Q: What does HSE06 hybrid DFT give for Ba5Co4MnO14 [P21]?
A: The sizes of the largest moments within atomic spheres (Co) is 3.00 μB, the sizes of the largest moments within atomic spheres (Mn) is 2.60 μB and the sizes of the largest moments within atomic spheres (O) is 0.54 μB.

Task: estimate the HSE06 hybrid DFT result for HgRhS2O8 [P-1].
Answer: sizes of the largest moments within atomic spheres (Hg) 0.37 μB

Task: estimate the HSE06 hybrid DFT result for TaTl2Br4Cl2 [C2/m].
Answer: sizes of the largest moments within atomic spheres (Ta) 0.53 μB

Q: What does HSE06 hybrid DFT give for V2BaF8 [C2/m]?
A: The sizes of the largest moments within atomic spheres (V) is 1.51 μB.

Task: estimate the HSE06 hybrid DFT result for LiBiMnBr6 [P-31c].
Answer: sizes of the largest moments within atomic spheres (Mn) 4.56 μB

Task: estimate the HSE06 hybrid DFT result for Ba2LaUO6 [R-3].
Answer: sizes of the largest moments within atomic spheres (U) 0.89 μB

Task: estimate the HSE06 hybrid DFT result for CrMg14CaO16 [Pmmm].
Answer: sizes of the largest moments within atomic spheres (Cr) 3.17 μB

Q: What does HSE06 hybrid DFT give for MnTl2KCl6 [P-1]?
A: The sizes of the largest moments within atomic spheres (Mn) is 3.72 μB.